DFT results

| compound | symmetry | case | theory | remark | result | measured |
|---|---|---|---|---|---|---|
| indium bismuth sulfide (InBiS2) | C2/m | at 8 gigapascals | HSE06 | - | D(E) averaged from about 0.4 eV below to about 0.4 eV above E_F 0.115 states/eV per atom | - |
| FePd3 | P4/mmm | - | r²SCAN-L | - | D(E) averaged from about 0.4 eV below to about 0.4 eV above E_F 1.024 states/eV per atom; largest atomic spin magnetic moment 3.376 μB | FePd3 (Cu3Au type, Pm-3m): ordered moment 2.86 μB (for Fe) |
| tungsten titanium molybdenum selenide (W2TiMoSe8) | Pmm2 | - | LDA | - | D(E) averaged from about 0.4 eV below to about 0.4 eV above E_F 0.359 states/eV per atom | - |
| intermetallic PdGaSn | F-43m | - | PBEsol | - | D(E) averaged from about 0.4 eV below to about 0.4 eV above E_F 0.356 states/eV per atom; highest Γ-point phonon frequency of the simulation cell 184.4 cm⁻¹ | - |
| HfRu2Al | R-3m | - | AM05 | - | D(E) averaged from about 0.4 eV below to about 0.4 eV above E_F 0.823 states/eV per atom | - |
| ordered NiAl1.5In0.5 | Pn-3m | - | MS1 | doubtful | D(E) averaged from about 0.4 eV below to about 0.4 eV above E_F 0.385 states/eV per atom | - |
| CaYCo2Ge2 | C2/m | - | N12 | - | D(E) averaged from about 0.4 eV below to about 0.4 eV above E_F 0.831 states/eV per atom | - |
| Nb2Mo3 | Fmmm | - | r2SCAN | - | D(E) averaged from about 0.4 eV below to about 0.4 eV above E_F 0.539 states/eV per atom; highest Γ-point phonon frequency of the simulation cell 257.0 cm⁻¹ | - |
| Ir10NiAg | I4/mmm | - | LDA | - | D(E) averaged from about 0.4 eV below to about 0.4 eV above E_F 1.062 states/eV per atom | - |
| magnesium yttrium gallium silicide (Mg2Y6Ga3Si) | I4mm | -1.6% biaxial strain parallel to (001) | HISS | - | D(E) averaged from about 0.4 eV below to about 0.4 eV above E_F 0.454 states/eV per atom; E_strained − E_unstrained 3.914 meV atom⁻¹; avg. in-plane stress (+ = tension) -1.495 GPa | - |
| Ruddlesden-Popper Sr3Fe2O6 | I4/mmm | +4.5% shear strain between [001] and [110] | r2SCAN | not the ground state | D(E) averaged from about 0.4 eV below to about 0.4 eV above E_F 0.166 states/eV per atom; DOS spin polarization near E_F -50.48 %; largest atomic spin magnetic moment 3.729 μB; E_strained − E_unstrained 5.084 meV atom⁻¹; shear stress σ_s 2.616 GPa | - |
| ordered Fe5Si0.5Ge0.5 | C2/m | - | PBEsol | - | D(E) averaged from about 0.4 eV below to about 0.4 eV above E_F 0.863 states/eV per atom; DOS spin polarization near E_F -1.85 %; shear modulus (VRH average) 91.00 GPa; E_VRH 240.4 GPa; highest Γ-point phonon frequency of the simulation cell 348.2 cm⁻¹; largest atomic spin magnetic moment 2.414 μB | - |
| Bi3Y3La3Te2Se | Cm | at 3 gigapascals | HSE06 | - | D(E) averaged from about 0.4 eV below to about 0.4 eV above E_F 0.373 states/eV per atom | - |
| barium platinum phosphide (Ba4PtP) | P2/m | - | HSE06 | - | D(E) averaged from about 0.4 eV below to about 0.4 eV above E_F 0.553 states/eV per atom | - |
| Cs2CoCl4F2 | I4/mmm | - | PBEsol+SOC | - | D(E) averaged from about 0.4 eV below to about 0.4 eV above E_F 0.656 states/eV per atom; largest atomic spin magnetic moment 0.836 μB; magnitude of the largest atomic orbital magnetic moment 0.279 μB | - |
| B1 TiC | - | - | HSE06 | - | D(E) averaged from about 0.4 eV below to about 0.4 eV above E_F 0.088 states/eV per atom | - |
| ordered In0.5Al2.5N2P | P3m1 | - | rev-vdW-DF2 | - | D(E) averaged from about 0.4 eV below to about 0.4 eV above E_F 0.120 states/eV per atom | - |
| lanthanum zinc hafnium arsenide (LaZnHfAs3) | P21/m | - | HSE06 | - | D(E) averaged from about 0.4 eV below to about 0.4 eV above E_F 0.089 states/eV per atom | - |
| ordered SrAgP0.5Sb0.5 | Amm2 | - | rev-vdW-DF2 | - | D(E) averaged from about 0.4 eV below to about 0.4 eV above E_F 0.109 states/eV per atom | - |
| intermetallic Mg3Pd3Zn2 | Immm | - | HISS | doubtful: it relaxed to a cell whose proportions differ from the given one's by over 8% | D(E) averaged from about 0.4 eV below to about 0.4 eV above E_F 0.231 states/eV per atom | - |
| Rh4As4Te3S | Cm | - | r2SCAN | - | D(E) averaged from about 0.4 eV below to about 0.4 eV above E_F 0.121 states/eV per atom | - |
| SrPtGe3 | Fmm2 | - | AM05 | - | D(E) averaged from about 0.4 eV below to about 0.4 eV above E_F 0.311 states/eV per atom | - |
| Al2In2N3Sb | Pm | - | PBEsol | - | D(E) averaged from about 0.4 eV below to about 0.4 eV above E_F 0.184 states/eV per atom; highest Γ-point phonon frequency of the simulation cell 697.6 cm⁻¹ | - |
| strontium gallium silicide (SrGaSi) | P-6m2 | - | LDA | - | D(E) averaged from about 0.4 eV below to about 0.4 eV above E_F 0.364 states/eV per atom | - |
| Pb3SnGe2Si2 | C2 | - | vdW-DF-C09 | - | D(E) averaged from about 0.4 eV below to about 0.4 eV above E_F 0.175 states/eV per atom | - |
| calcium iridium indium nitride (Ca2IrInN) | P4/mmm | - | rMS-RPBEl | - | D(E) averaged from about 0.4 eV below to about 0.4 eV above E_F 0.472 states/eV per atom | - |
| PbCu2STeSe | P21 | - | TASK | - | D(E) averaged from about 0.4 eV below to about 0.4 eV above E_F 0.671 states/eV per atom | - |
| calcium tin arsenide (Ca2Sn3As) | Cm | - | HSE06 | - | D(E) averaged from about 0.4 eV below to about 0.4 eV above E_F 0.328 states/eV per atom; mixing enthalpy with respect to Cmcm CaSn2 and Cmcm CaAs2 -4.060 meV atom⁻¹ | - |
| LaHgHfP3 | P21/m | - | HSE06 | - | D(E) averaged from about 0.4 eV below to about 0.4 eV above E_F 0.155 states/eV per atom | - |
| AlIn3N2PAs | Pm | - | r²SCAN+rVV10 | - | D(E) averaged from about 0.4 eV below to about 0.4 eV above E_F 0.090 states/eV per atom | - |
| lanthanum silver fluoride (La2AgF8) | C2/m | - | HSE06 | - | D(E) averaged from about 0.4 eV below to about 0.4 eV above E_F 0.240 states/eV per atom | - |
| Nb2CrCN2 | Pm | - | r2SCAN | - | D(E) averaged from about 0.4 eV below to about 0.4 eV above E_F 0.324 states/eV per atom; highest Γ-point phonon frequency of the simulation cell 699.3 cm⁻¹ | - |